First-principles data

crystal & symmetry & system & theory & remark & result \\
\hline
VNi2Zn3 & P4/mmm & - & r2SCAN-L & - & DOS within ~0.2 eV of E$_F$ 0.582 states/eV per atom \\
orthorhombic Ni$_2$N & Pbcn & - & DFT-HSE06 & - & calculated E$_{gap}$ 0.0 eV \\
orthorhombic Mn$_5$Ga & Cmmm & - & DFT-PBEsol & without LO-TO splitting & highest Γ-point phonon frequency 320 cm⁻¹ \\
InAl3STe5 & Cm & - & rVV10 & doubtful & average electron effective mass 0.31 mₑ \\
tetragonal Cd$_3$HgS$_3$Se & P4/mmm & - & PET-MAD-S 1.6 (machine-learned potential) & - & G$_{VRH}$ 31.64 GPa; VRH-averaged elastic modulus E 83.08 GPa; stiffness matrix element C11 113.1 GPa; stiffness matrix element C12 53.74 GPa; stiffness matrix element C13 51.93 GPa; stiffness matrix element C33 124.3 GPa \\
tetragonal LaFe$_4$Al$_8$ & I4/mmm & at 5 GPa & DFT-r2SCAN & - & aggregate shear-wave velocity V$_S$ 4.264 km/s; Debye temperature (elastic) 574.6 K \\
RuIrNi2Al4 & Pmm2 & +2.25% biaxial strain in the (001) plane, other dimensions held & DFT-r2SCAN & - & DOS within ~0.2 eV of E$_F$ 0.425 states/eV per atom; strain energy E$_s$ 18.26 meV atom⁻¹; average in-plane normal stress (+ tensile, − compressive) 9.835 GPa \\
orthorhombic Pt$_2$NiCu$_9$ & Cmmm & +1.5% biaxial strain in the (001) plane & EAM (force field) & - & mean atomic volume 12 A^3/atom \\
Nb2NiBi & P21/m & - & DFT-PBEsol & - & mean atomic volume 18 A^3/atom \\
trigonal Sc$_3$As$_2$S & P-3m1 & - & DFT-PBEsol & - & formation enthalpy -1.6 eV atom⁻¹ \\
SrMg2Hg6 & Immm & +2.4% biaxial strain in the (001) plane & DFT-r2SCAN & - & DOS within ~0.2 eV of E$_F$ 0.327 states/eV per atom; average in-plane normal stress (+ tensile, − compressive) 1.116 GPa \\
Te2SbAsCl2 & No. 8 & - & r2SCAN+D3(BJ) & - & mean distance between the antimony site and the 6 closest atoms 2.893 Å \\
monoclinic C$_5$H$_{10}$N$_2$O$_6$ & P2$_1$ & at 2 GPa & r2SCAN+D3(BJ) & - & longest O bond length in the first coordination shell 1.265 Å; volume change -8.913 % \\
TaRu2Al6 & Fmmm & - & DFT-PBEsol & - & mean atomic volume 15 A^3/atom \\
tetragonal KGaSe$_2$ & I-42d & on the lattice of KInSe2 & DFT (LDA) & doubtful: it relaxed to a cell whose proportions differ from the given one's by over 8% & average electron effective mass 0.25 mₑ \\
monoclinic MgSnN$_2$ & Cm & - & DFT-r2SCAN & doubtful & m$_h$* (harmonic average over directions) 1.463 mₑ \\